the reaction Si2H6* → 2 SiH3* on Ru(0001) precovered with 1.9 acac per nm², 1.59 nm² cell, acac: acetylacetonate; harmonic transition-state theory on RPBE//rev-vdW-DF2 (remark: an adsorbate has partly split; it may split as it lands; the barrier may be too high, as the path starts above the reactants' lowest state; an earlier saddle may be higher); log10 kf(200 °C) in s⁻¹ 4.7; log10 kf(300 °C) in s⁻¹ 6.2; log10 kf(400 °C) in s⁻¹ 7.1
the reaction H2O* + Cl* → HCl* + OH* on Al/Cu-terminated θ-CuAl2(101); rev-vdW-DF2; dTS(O-H), breaking bond 1.56 Å; length of the forming H-Cl bond in the transition state 1.36 Å; absolute value of the transition-state imaginary frequency, frozen slab 25 cm^-1; Bader charge on the adsorbate in the transition state (net) -0.87 e; zero-point energy correction to the forward activation energy -0.09 eV
amorphous GaZnO_x (Ga/Zn = 2/1), O atom (bonded to 1 Ga and 2 Zn; 2.76 Å from the defect) at an O vacancy holding two H (charge +2; as one H on metal and a hydroxyl; the missing O was bonded to 2 Ga and 1 Zn; nearest metals Ga at 1.8 Å, Ga at 1.9 Å, Zn at 3.2 Å, Ga at 3.4 Å and Ga at 3.5 Å); r²SCAN (remark: not checked against measurements; a learned potential made the glass; without the cell's charged background, about 0.2 eV higher per unit of positive charge; with the core hole its sign may differ); O 1s XPS binding energy shift (initial-state approximation) referenced to the mean of all O sites in the defect-free film -0.06 eV; O 1s binding energy shift without final-state effects, relative to the same atom in the absence of the defect 0.91 eV
amorphous Ru46W28N26 with one added Ge atom, relaxed from the largest voids, mean over sites; PBEsol on r2SCAN geometries (remark: the same calculation in r2SCAN missed its lab check; a learned potential made the glass; other atoms move most in some hops; single hops understate the barrier to diffusion); minimum single-hop barrier 1.40 eV
a-In–Ga–Zn–O with cation ratio In:Ga:Zn = 1:1:2, O atom (bonded to 2 In and 2 Zn; 3.82 Å from the defect) at an O vacancy (charge 0; the missing O was bonded to 1 In and 2 Zn; nearest metals Zn at 1.6 Å, Zn at 1.6 Å, In at 2.1 Å, Zn at 2.8 Å and In at 3.0 Å); r²SCAN (remark: not checked against measurements; a learned potential made the glass; with the core hole its sign may differ); O 1s XPS binding energy shift (initial-state approximation) referenced to the mean of all O sites in the defect-free film -0.06 eV; O 1s binding energy shift without final-state effects, relative to the same atom in the absence of the defect -0.01 eV
decomposition of Si3H8* to SiH3SiH2* + SiH3* on t-WSi2(112) with Si termination and a precoverage of 14.5 Si/nm², 1.24 nm² cell; harmonic transition-state theory on r2SCAN+rVV10//rev-vdW-DF2 (remark: the same calculation in rev-vdW-DF2 missed its lab check on clean surfaces' barriers; the layer rearranges into a lower form than its reference; the search may have missed a lower arrangement of the layer); base-10 logarithm of the reactive sticking coefficient at 300 °C -6.5
SiCl4 adsorbed on Ni/Si-terminated NiSi(111) precovered with 6.9 Cl per nm², 1.16 nm² cell; rev-vdW-DF2; net QTAIM charge on the adsorbate 0.00 e; Δφ on adsorption -0.04 eV; highest harmonic vibrational frequency of the adsorbate 591 cm^-1
bare, unpassivated (10-10) GaN, F atom (bonded to W; F-W 1.95 Å; one of 2 alike) of intact adsorbed WF6, coverage 1.01 per nm²; r2SCAN on r2SCAN+rVV10 geometries (remark: partly dissociated, with a bond stretched by over 18%; less sure, as electrons probably drifted into a level that the hole pulls down); Bader atomic charge q(F) in the core-hole final state, hole charge counted -0.01 e; number of electrons gained by the adsorbate on core-hole formation from Bader analysis, which overestimates the charge transfer 0.26
aqueous [Sn(SO4)2]²⁻ ion, distorted pyramidal, with the ion at the apex, singlet, ligand bound by 4 sulfuryl O; ligand, in any protonation state: sulfate; B3LYP-D4/C-PCM with no outer waters; shortest bond length from Sn to the ligand's sulfuryl O 2.242 Å; longest bond length from Sn to the ligand's sulfuryl O 2.445 Å
reaction Sc(MeCp)3* + H* → Sc(MeCp)2* + MeCpH* on Al/Sc-terminated Al3Sc(111) precovered with 6.9 H per nm², 2.03 nm² cell, MeCpH: 1-methylcyclopentadiene; harmonic transition-state theory on RPBE//rev-vdW-DF2 (remark: the surface itself rearranges; the layer rearranges into a higher form than its reference, and a lower one may exist; the search may have missed a lower arrangement of the layer; the path may rise further; the barrier may be too low, as DFT didn't follow the whole path; only an estimate, as no saddle converged; may be too fast, as any rise to the separated fragments isn't counted); log10 of the forward rate constant in site⁻¹ s⁻¹ at 200 °C and unit coverages -2.4; log10 of the forward rate constant in site⁻¹ s⁻¹ at 300 °C and unit coverages 0.4; log10 of the forward rate constant in site⁻¹ s⁻¹ at 400 °C and unit coverages 2.4
α-cristobalite SiO2(101) with 4.9 Si-CH3 per nm², etch step (*O)3Si(CH3) + HF(g) + NH3(g) → (*O)3SiF + CH4(g) + NH3(g) (HF replacing CH3, with NH3 as the proton's relay), 1.63 nm² cell; transition-state theory on HSE06-D3(BJ)//r2SCAN+rVV10 with a ωB97M-V cluster correction (remark: r2SCAN+rVV10 missed its lab check on barriers); log10 of the rate constant in s⁻¹ for reaction from the adsorbed state at 25 °C -15.3; log10 of the rate constant in s⁻¹ for reaction from the adsorbed state at 250 °C -3.6; log10 of the rate constant in s⁻¹ for reaction from the adsorbed state at 600 °C 2.6
aqueous cleavage of the Si-O bond of Si(OH)3-OGe(OH)3 (a cluster model of SiGe's oxide) by HF with H3PO4, 3 further explicit waters, etchant at 1 mol/L, its parts already together, associative path; r2SCAN-D4/SMD//B3LYP-D4 (remark: this method missed its lab check; the change with temperature is unreliable); log10 of the reaction rate per bond in 1/s from the Eyring equation at 80 °C with the preassociated etchant complex at 1 M 4.6; log10 of the reaction rate per bond in 1/s from the Eyring equation at 160 °C with the preassociated etchant complex at 1 M 3.7
bare TiN(100), one impact of a neutral 25 eV F atom, incident along the normal, on a line that passes 1.08 Å from N at the top and 1.12 Å from Ti 0.2 Å below the top, slab at 0 K, depths below the host's highest atom, negative above it; r2SCAN molecular dynamics (remark: one trajectory, not a mean); kinetic energy of the impinging particle at a simulation time of 0.5 fs 27.99 eV; kinetic energy of the impinging particle at a simulation time of 4.3 fs 28.56 eV; kinetic energy of the impinging particle at a simulation time of 8 fs 27.71 eV; kinetic energy of the impinging particle at a simulation time of 11.9 fs 19.62 eV; kinetic energy of the impinging particle at a simulation time of 14.8 fs 9.42 eV; kinetic energy of the impinging particle at a simulation time of 18.8 fs 7.03 eV
Pd2Si [#189], C at a vacancy trap on the Si sublattice, the lowest of the inequivalent Si sites, C next to 6 Pd; r²SCAN; lowest of the three local vibrational mode energies of C (host atoms fixed) 29 meV; C vibrational energy ħω (middle of three modes, frozen host lattice) 44 meV; highest of the three localised-mode energies of carbon (frozen host) 44 meV
Ni3Si [#221], substitutional potassium on the nickel site, rich limits set by the pure elements or spontaneous vacancies, ignoring other compounds; RPBE on r2SCAN geometries (remark: not checked against measurements); heat of solution of bulk potassium at the Ni-rich limit 6.60 eV; heat of solution of bulk potassium at the Si-rich limit 6.03 eV
the reaction NiCp(NO)* → Ni(cyclo[CCHCHCHCH])(NO)* + H* on Al-terminated Ni2Al3(10-11); optB88-vdW//rev-vdW-DF2 (remark: this method puts whole depositions too far uphill); reaction energy for separately adsorbed reactants and products -0.11 eV